Simulation summary

According to r2SCAN+rVV10, Fm-3m MgS(100) on a P4₂/nmc ZrO₂(101) substrate, lattice match 4 has a separation work of 0.730 J/m^2, a shortest interatomic distance across the interface of 2.01 Å and an interface dipole barrier of -0.192 eV.
At the r2SCAN+rVV10 with HSE06 band edges level, Pnma BaI₂(100) covered by P2/c YTaO₄(001) shows a barrier height for holes going from YTaO₄ to BaI₂ of -2.46 eV and a barrier height for electrons going from BaI₂ to YTaO₄ of -0.727 eV.
According to r2SCAN+rVV10, CuFSSr (P4/nmm) has a K0 of 78 GPa.
At the r2SCAN+rVV10 level, VTe5 (Cmcm) shows a r2SCAN+rVV10 work of adhesion to MgO(001) of 0.23 J/m^2 and a specific interfacial energy σ with the (001) face of MgO calculated using r2SCAN+rVV10 of 1.18 J/m^2.
According to r2SCAN+rVV10, Pnma SnS(100) on a Pa-3 PtAs₂(110) substrate has a separation work of 0.612 J/m^2, a shortest interatomic distance across the interface of 2.33 Å and an interface dipole barrier of -0.616 eV.
At the r2SCAN+rVV10 level, I4/mmm Bi₂O₂Se(101) on a R-3m RbYS₂(11-20) substrate shows a separation work of 0.730 J/m^2, a shortest interatomic distance across the interface of 2.16 Å and an interface dipole barrier of -0.131 eV.
According to r2SCAN+rVV10 with HSE06 band edges, Fm-3m SrO(100) covered by R-3c LaAlO₃(10-14), lattice match 2 has a barrier height for holes going from LaAlO₃ to SrO of -0.782 eV and a barrier height for electrons going from SrO to LaAlO₃ of -0.313 eV.
At the r2SCAN+rVV10 level, Fm-3m LaBi(100) on a F-43m AlAs(110) substrate (remark: this method failed a lab check: work of separation) shows a separation work of 0.652 J/m^2.
According to r2SCAN+rVV10, P6₃mc BeO(0001)A on a R-3m NaRhO₂(0001) substrate has a separation work of 1.23 J/m^2, a shortest interatomic distance across the interface of 1.86 Å and an interface dipole barrier of 0.768 eV.
At the r2SCAN+rVV10 level, P4/mmm TiAlN₂(110) [rock salt (100)] on a P6₃mc BeO(10-10) substrate shows a shortest interatomic distance across the interface of 1.86 Å and an interface dipole barrier of -0.240 eV.
At the r2SCAN+rVV10 with HSE06 band edges level, P6₃/mmc MoSe₂(0001) covered by P4/nmm LaCuOS(001) shows a barrier height for holes going from LaCuOS to MoSe₂ of 0.483 eV and a barrier height for electrons going from MoSe₂ to LaCuOS of 1.94 eV.
At the HSE06 + SOC level, the In₀.₂₅Ga₀.₇₅As₀.₁₂₅P₀.₈₇₅–Al₀.₂₅Ga₀.₇₅As heterointerface grown on GaAs(001) shows a barrier height for electrons going from In₀.₂₅Ga₀.₇₅As₀.₁₂₅P₀.₈₇₅ to Al₀.₂₅Ga₀.₇₅As of -0.0632 eV, a barrier height for holes going from In₀.₂₅Ga₀.₇₅As₀.₁₂₅P₀.₈₇₅ to Al₀.₂₅Ga₀.₇₅As of -0.192 eV, a calculated band gap of In₀.₂₅Ga₀.₇₅As₀.₁₂₅P₀.₈₇₅ of 1.88 eV and a calculated band gap of Al₀.₂₅Ga₀.₇₅As of 1.62 eV.
According to r2SCAN+rVV10, the interface between In(101) and brookite-type TiO₂(110) has an equilibrium interface separation deq of 2.20 Å.
At the r2SCAN+rVV10 level, Fm-3m CoSi₂(111) on a P6₂22 NbSi₂(0001) substrate shows a separation work of 3.07 J/m^2, a shortest interatomic distance across the interface of 2.32 Å and a contact potential difference of 1.03 eV.
According to HSE06 + SOC, Ge/In0.4375Ga0.5625P on Zn0.5625Cd0.4375S(110) has a barrier height for holes going from Ge to In₀.₄₃₇₅Ga₀.₅₆₂₅P of 1.04 eV, a calculated band gap of Ge of 0.633 eV and a calculated band gap of In₀.₄₃₇₅Ga₀.₅₆₂₅P of 2.04 eV.
According to r2SCAN+rVV10 with HSE06 band edges, F-43m GaAs(110) covered by Pm-3m CsPbBr₃(110) has a barrier height for holes going from CsPbBr₃ to GaAs of -0.419 eV and a barrier height for electrons going from GaAs to CsPbBr₃ of -0.703 eV.
According to a dielectric-dependent hybrid + SOC, the β-Al₀.₂₅In₀.₂₅Ga₁.₅O₃–β-Al₀.₇₅Ga₁.₂₅O₃ heterointerface grown on β-Ga₂O₃(001) (remark: this method failed a lab check: barrier for holes) has a barrier height for holes going from β-Al₀.₂₅In₀.₂₅Ga₁.₅O₃ to β-Al₀.₇₅Ga₁.₂₅O₃ of 0.0360 eV.
According to HSE06 + SOC, GaSb/Hg0.125Cd0.3125Mg0.5625Se on GaSb(110) (remark: this method failed a lab check: barrier for electrons) has a barrier height for electrons going from GaSb to Hg₀.₁₂₅Cd₀.₃₁₂₅Mg₀.₅₆₂₅Se of -0.438 eV.
At the r2SCAN+rVV10 level, Pnma IrGe(001) on a P-4m2 AlGaAs₂(001) [zincblende (100)] substrate shows a shortest interatomic distance across the interface of 2.46 Å and an interface dipole barrier of 0.268 eV.
According to r2SCAN+rVV10, Fm-3m Al(100) on a P6₃22 SrTa₄O₁₁(10-12) substrate (remark: this method failed a lab check: work of separation) has a separation work of 1.17 J/m^2.
According to r2SCAN+rVV10, P-3m1 ZrTe₂(0001) on a P-4m2 InGaP₂(001) [zincblende (100)] substrate, lattice match 2 has a shortest interatomic distance across the interface of 2.96 Å and an interface dipole barrier of -0.220 eV.
According to r2SCAN+rVV10, Fm-3m Mg₂Ge(110) on a Fm-3m PbSe(110) substrate, lattice match 3 has a separation work of 1.22 J/m^2, a shortest interatomic distance across the interface of 2.71 Å and an interface dipole barrier of 0.120 eV.
According to r2SCAN+rVV10 with HSE06 band edges, P2₁3 RuSi(100) covered by P4₂/mnm MgSb₂O₆(001), lattice match 2 has a barrier height for holes going from MgSb₂O₆ to RuSi of -3.13 eV and a barrier height for electrons going from RuSi to MgSb₂O₆ of -0.551 eV.
According to r2SCAN+rVV10, P63/mcm Hf5Si3(10-10) on Fm-3m Al(110) has a separation work of 3.27 J/m^2, a shortest interatomic distance across the interface of 2.53 Å and a contact potential difference of -0.545 eV.